First-principles data

When CaGeAs2 (I-42d) is calculated with r2SCAN, the ΔHf is -0.6 eV atom⁻¹.
We ran r2SCAN+rVV10 on As2Te2Se (P21/c) and found that its ΔHf is 0.0 eV atom⁻¹.
We ran r2SCAN on Rb3HgO(PO4) (Cm) and found that its ΔHf is -1.9 eV atom⁻¹.
When Fe2Ba2GeO7 (P21) is calculated with r2SCAN+U, the ΔHf is -2.3 eV atom⁻¹.
When CrZnKO4F (C2/c) is calculated with r2SCAN, the ΔHf is -2.1 eV atom⁻¹.
When NbTaAg2O6 (R3) is calculated with r2SCAN, the ΔHf is -2.2 eV atom⁻¹.
When GeSe2 (I41/acd) is calculated with HSE06+D3, the ΔHf is -0.2 eV atom⁻¹. In the lab, GeSe2 (phase not stated) shows a formation enthalpy of -93.2 kJ/mol, or -0.32198 eV/atom (298.15 K).
We ran r2SCAN on AlZn2Ag (P-6m2) and found that its ΔHf is 0.0 eV atom⁻¹.